Simulation summary

low-density a-InGaZnO4 model with ρ = 5.24 g·cm⁻³, O atom (bonded to 1 In and 2 Ga; 2.91 Å from the defect) at interstitial H (charge -1; as a hydroxyl; nearest metals Ga at 2.6 Å, In at 2.7 Å, In at 2.7 Å, In at 2.9 Å and Zn at 3.0 Å) | r2SCAN meta-GGA (remark: not checked against measurements; a learned potential made the glass; metals trap two of the electrons, and in HSE06 such forms are almost never as stable as charge +1; includes a lasting rearrangement of the glass; without the cell's charged background, about 0.2 eV higher per unit of positive charge; with the core hole its sign may differ) | ΔEB(O 1s, initial state) with respect to the pristine-film O average 0.46 eV | initial-state contribution to the O 1s binding energy shift, referenced to the same atom with no defect present -0.01 eV